formula  case  method  remark  upper temperature limit of the ALD window (scanned from 50 to 400 °C) [°C]
thermal ALD of CoSi2 on Si-terminated CoSi2(111) from Co(tmeda)Cl2, then SiH4, then H2  doses: 10 Pa for 2 s then 100 Pa for 10 s then 100 Pa for 10 s, with 5 s purges, tmeda: tetramethylethylenediamine  a mean-field microkinetic model on rev-vdW-DF2 (worse than guessing on published processes)  this model missed its lab check; growth from the precursor alone may be false; the precursor already loosens a ligand as it lands; the model has no sink for the precursor's carbon, so any that stays limits growth; no sign that the precursor is stable; some by-products' volatility is assumed; saturation is unsure, as dense layers rebuild the surface; the precursor may go on decomposing, so the real window may end far lower; a dose's limit may be the assumed depth at some temperatures  400
thermal ALD of Rh on Rh(111) using Rh(acac)(cod) and H2O2  doses: 10 Pa for 2 s then 100 Pa for 10 s, with 5 s purges, acac: acetylacetonate, cod: 1,5-cyclooctadiene  a mean-field microkinetic model on rev-vdW-DF2 (worse than guessing on published processes)  this model missed its lab check; the model has no sink for the precursor's carbon, so any that stays limits growth; no sign that the precursor is stable; rests on which adsorbates are assumed to crowd each other; the precursor may go on decomposing, so the real window may end far lower; the film may be impure  400
iridium thermal ALD on Ir(111), precursor IrCl(CO)3, second reactant HI, third reactant H2  doses: 10 Pa for 2 s then 100 Pa for 10 s then 100 Pa for 10 s, with 5 s purges  a mean-field microkinetic model on r2SCAN+rVV10//rev-vdW-DF2 (worse than guessing on published processes)  this model missed its lab check; the model has no sink for the precursor's carbon, so any that stays limits growth; no sign that the precursor is stable  300
thermal ALD of Ni2Si on Ni-terminated δ-Ni2Si(100) (axes b < a < c) from Ni(CH2CHCH2)Cp, then SiCl4, then H2  doses: 10 Pa for 2 s then 100 Pa for 10 s then 100 Pa for 10 s, with 5 s purges  a mean-field microkinetic model on rev-vdW-DF2 (worse than guessing on published processes)  this model missed its lab check; growth from the precursor alone may be false; the precursor already loosens a ligand as it lands; the model has no sink for the precursor's carbon, so any that stays limits growth; no sign that the precursor is stable; rests on which adsorbates are assumed to crowd each other; the precursor may go on decomposing, so the real window may end far lower; the film may be impure; a dose's limit may be the assumed depth at some temperatures  400
thermally activated (plasma-free) ALD of NiSi2 on NiSi2(111) with Si termination, half-cycles in the order Ni(CH2CHCH2)2, Si3H8  doses: 10 Pa for 2 s then 100 Pa for 10 s, with 5 s purges  a mean-field microkinetic model on rev-vdW-DF2 (worse than guessing on published processes)  this model missed its lab check; growth from the precursor alone may be false; the model has no sink for the precursor's carbon, so any that stays limits growth; no sign that the precursor is stable; saturation is unsure, as dense layers rebuild the surface; the precursor may go on decomposing, so the real window may end far lower; the film may be impure; a dose's limit may be the assumed depth at some temperatures  150
three-step thermal ALD of Ru on Ru(10-15) (Ru(EtCp)2 → O2 → H2)  doses: 10 Pa for 2 s then 100 Pa for 10 s then 100 Pa for 10 s, with 5 s purges  a mean-field microkinetic model on r2SCAN+rVV10//rev-vdW-DF2 (worse than guessing on published processes)  this model missed its lab check; every site acts as a step edge in the model; the precursor already loosens a ligand as it lands; the model has no sink for the precursor's carbon, so any that stays limits growth; no sign that the precursor is stable  400
Ir(acac)(CO)2/SiH2Cl2 thermal ALD of IrSi on Si-terminated IrSi(011) (b < a < c setting)  doses: 10 Pa for 2 s then 100 Pa for 10 s, with 5 s purges, acac: acetylacetonate  a mean-field microkinetic model on rev-vdW-DF2 (worse than guessing on published processes)  this model missed its lab check; growth from the precursor alone may be false; the precursor already loosens a ligand as it lands; the model has no sink for the precursor's carbon, so any that stays limits growth; no sign that the precursor is stable; some by-products' volatility is assumed; saturation is unsure, as dense layers rebuild the surface; the precursor may go on decomposing, so the real window may end far lower; the film may be impure  300
thermal ALD of molybdenum films on Mo(321) from MoF6, with B2H6 as the second reactant  doses: 10 Pa for 2 s then 100 Pa for 10 s, with 5 s purges  a mean-field microkinetic model on optB88-vdW//rev-vdW-DF2 (worse than guessing on published processes)  this model missed its lab check; every site acts as a step edge in the model; saturation is unsure, as dense layers rebuild the surface  400